Simulation summary

Crystal  Symmetry  System  Method  Remark  Result
PbHg4Te5  I-4m2  -  HSE06  -  calculated lowest direct bandgap 0.554 eV
Tl2AgRhCl6  Fm-3m  -  r2SCAN  -  E_form -0.95 eV per atom
Mn-Pd-Pt compound Mn₄PdPt  No. 38  -  r2SCAN  doubtful: the run may have ended in a false, metastable or unconverged electronic or spin state  DOS within ~0.2 eV of E_F 0.905 states/eV per atom; spin polarisation of the electronic states near the Fermi level 7.16 %; largest atomic spin magnetic moment 3.493 μ_B
Pt-Al-In compound PtAlIn  No. 129  under uniaxial strain of +2.25% in the [100] direction  r2SCAN-L  doubtful  strain energy E_s 3.594 meV/atom
In4ZnS3  P2/c  -  r2SCAN  -  volume 22.3 Å3/atom
GdNbO4  I41/a  +1.2% biaxial strain in the (001) plane  CHGNet 0.3.0 (machine-learned potential)  -  strain energy E_s 2.501 meV/atom; average in-plane stress (σ_xx + σ_yy)/2 (tensile > 0) 2.531 GPa
MnLaSiN  No. 129  -  BEEF-vdW  -  DOS within ~0.2 eV of E_F 0.430 states/eV per atom; spin polarisation of the electronic states near the Fermi level 21.80 %; largest atomic spin magnetic moment 1.710 μ_B; magnetocrystalline anisotropy energy (MAE, easy axis positive) 0.030 meV/atom; MCA energy density (+ easy axis, − easy plane) 0.306 MJ/m³; orbital moment of the most magnetic element 0.023 μ_B
GdC2  C2/c  -  PBEsol+U  -  net magnetization 2.35 Bohr magnetons per atom
In₂SbAs  No. 187  P = 4 GPa  PBEsol  -  volume 23.9 Å3/atom
PdSiTe  No. 29  -  PET-MAD-S 1.6 (machine-learned potential)  -  bulk modulus K 100 GPa
ZrVNi₂Ge₄ (zirconium vanadium nickel germanide)  No. 99  -  SevenNet-l3i5 (machine-learned potential)  -  bulk modulus K 119 GPa
La-Zn compound LaZn₄  No. 63  -  vdW-DF  -  DOS within ~0.2 eV of E_F 0.620 states/eV per atom
Ba₂ZnP₂ (barium zinc phosphide)  No. 36  -  WC  doubtful: the gap is so narrow that the bands may be crossed or inverted  calculated band-gap energy 0.05 eV
Co-Pt-Pd-Cu compound CoPtPdCu  No. 216  -  r2SCAN  doubtful  E_form -0.11 eV per atom
V-Rh-Pd compound V₂RhPd  No. 123  -  AM05  -  DOS within ~0.2 eV of E_F 0.996 states/eV per atom; Fermi velocity averaged over the Fermi surface 3.617 10⁵ m/s
RhBiS  P213  at 3 GPa  mBJ  -  calculated lowest direct bandgap 1.006 eV
Au8In2Sb  C2/m  -  r2SCAN  -  E_form -0.06 eV per atom
Ni-Cu-Al compound Ni₅CuAl₄  No. 123  -  r2SCAN  -  isotropic shear modulus μ (Hill approximation) 61.49 GPa; VRH Young's modulus 165.6 GPa; C11 200.0 GPa; C12 181.2 GPa; C13 155.2 GPa; C33 235.4 GPa
Nb-W-Pt-Cu compound Nb₄W₂PtCu  No. 166  -  SevenNet-0 (machine-learned potential)  -  E_form -0.08 eV per atom
CaCr₂S₄ (calcium chromium sulfide)  No. 10  120° spiral spin structure  HSE06  -  largest atomic spin magnetic moment 3.058 μ_B; magnetic energy difference ΔE vs. the FM-start calculation -0.843 meV per Cr atom
Pd-Cu compound Pd₆Cu  No. 148  -  PET-MAD-S 1.6 (machine-learned potential)  -  volume 14.5 Å3/atom
HfPd9Si2  P4/mmm  -  PBEsol  -  C33 282.6 GPa; C44 100.1 GPa; polycrystalline Poisson's ratio ν (Hill average) 0.329; aggregate compressional wave velocity V_P 5.220 km s⁻¹; aggregate shear-wave velocity V_S 2.633 km s⁻¹; Debye temperature from elastic constants 360.9 K
tantalum(V) oxide  No. 2  in the unit cell of V₂O₅  rev-vdW-DF2  doubtful  orientationally averaged effective hole mass (harmonic average) 1.761 m₀
Cd₄SSe₂Te  No. 121  -  PET-MAD-S 1.6 (machine-learned potential)  -  E_form -0.72 eV per atom
Hf₃TiO₈ (hafnium titanium oxide)  No. 166  -  HSE06  -  calculated lowest direct bandgap 3.617 eV
Y-Fe-Co compound Y₂FeCo₃  No. 166  -  N12  -  net magnetization 0.64 Bohr magnetons per atom
Hg₄CdSe₃Te₂  No. 8  -  MACE-MPA-0 (machine-learned potential)  -  isotropic shear modulus μ (Hill approximation) 13.63 GPa; VRH Young's modulus 36.44 GPa; polycrystalline Poisson's ratio ν (Hill average) 0.337; aggregate compressional wave velocity V_P 2.815 km s⁻¹; aggregate shear-wave velocity V_S 1.395 km s⁻¹; Debye temperature from elastic constants 144.8 K
W₃Se₂Te₄  No. 156  under uniaxial strain of -0.8% in the [11̄00] direction  r2SCAN+rVV10  -  average transverse strain 0.138 %
Y₂ZnSi (yttrium zinc silicide)  No. 123  in the unit cell of La₂ZnSi  HSE06  -  Fermi velocity averaged over the Fermi surface 4.680 10⁵ m/s
Sc-Ti-Hf-Pd compound ScTiHf₂Pd₁₂  No. 139  under uniaxial strain of -1.5% in the [100] direction  SevenNet-0 (machine-learned potential)  -  volume 15.9 Å3/atom
Al6P3AsSb2  P3m1  on the lattice of Ga6P3AsSb2  evGW@r2SCAN  -  calculated lowest direct bandgap 1.707 eV
chromium monoxide  No. 131  in the unit cell of CuO  r2SCAN+rVV10  -  DOS within ~0.2 eV of E_F 0.259 states/eV per atom; Fermi velocity averaged over the Fermi surface 5.064 10⁵ m/s; spin polarisation of the electronic states near the Fermi level -10.21 %; largest atomic spin magnetic moment 3.166 μ_B